DFT results

Formula; System; Functional; Remark; Result
amorphous HfSiO4; reaction Si-O + HBr → Si-Br + H-O of one molecule with one Si-O bond, at one 1.61 Å bond picked for a low transition state, with the attacked Si bonded to 4 O, and the leaving O to 1 Si and 1 Hf at an angle of 109° to the bond; transition-state theory on r²SCAN+rVV10; "not checked against measurements; a learned potential made the glass; other bonds change too; the search is unsure in glasses with a metal; the molecule is no longer intact at the start; rough, as the saddle's unstable mode wasn't resolved; the attacked bond doesn't fully break; a higher saddle may lie on the way; no tunnelling or back reaction"; "log10 of the first-order rate constant in s⁻¹ at 400 °C for a molecule adjacent to the bond 8.6; log10 of the first-order rate constant in s⁻¹ at 900 °C for a molecule adjacent to the bond 10.5"
outdiffusion of nitrogen at the NiAl(100) surface with Al termination; θ_N = 1.5 nm⁻², IS: lowest subsurface minimum at depth ≤ 2.15 Å, FS: lowest on-surface minimum; rev-vdW-DF2 + harmonic transition-state theory; not checked against measurements; "log₁₀(k/s⁻¹) at 200 °C 10.8; log₁₀(k/s⁻¹) at 300 °C 11.2; log₁₀(k/s⁻¹) at 400 °C 11.5"
inward diffusion of N at the Al-terminated Al3Ti(110) surface; 1.4 N atoms/nm², from its most stable site on the surface to that up to 2.15 Å deep; r²SCAN+rVV10 + harmonic transition-state theory on rescaled rev-vdW-DF2 geometries and vibrations; not checked against measurements; "log₁₀(k/s⁻¹) at 200 °C 1.5; log₁₀(k/s⁻¹) at 300 °C 3.6; log₁₀(k/s⁻¹) at 400 °C 5.0"
near-surface Cl diffusion into the Si-terminated (112) slab of tetragonal MoSi2; chlorine coverage 1.2 nm⁻², from the most favorable site on the surface to the most favorable one at most 2.15 Å beneath it; RPBE + harmonic transition-state theory on rescaled rev-vdW-DF2 geometries and vibrations; "not checked against measurements; a lower route may have been missed; rough, as the saddle is mainly a motion of other atoms; the saddle leads to a state with a displaced host atom"; "log₁₀(k/s⁻¹) at 200 °C -81.3; log₁₀(k/s⁻¹) at 300 °C -65.1; log₁₀(k/s⁻¹) at 400 °C -53.7"